According to r2SCAN meta-GGA, the (111) facet of L12 Au3Pt [Pm-3m, No. 221] has a r2SCAN molecular adsorption energy of H2S of -0.92 eV.

According to r2SCAN meta-GGA, the (0001) surface of epsilon-NiIn [P6/mmm] has a r2SCAN molecular adsorption energy of H2S of -0.60 eV.

At the r2SCAN meta-GGA level, the (111) surface of L12 Pt3Sn [Pm-3m] shows a r2SCAN molecular adsorption energy of H2S of -0.64 eV.

At the r2SCAN meta-GGA level, the (100) facet of tetragonal Hg2Pt [P4/mmm, No. 123] shows a r2SCAN molecular adsorption energy of H2S of -0.26 eV.

At the r2SCAN meta-GGA level, the (110) surface of Pd3Te2 [Cmcm] shows a r2SCAN molecular adsorption energy of H2S of -0.43 eV.

According to r2SCAN meta-GGA, the (111) facet of Cu3Au-type SnNi3 has a r2SCAN molecular adsorption energy of H2S of -0.45 eV.

According to r2SCAN meta-GGA, the (100) surface of PdAsP [P213] has a r2SCAN molecular adsorption energy of H2S of -0.48 eV.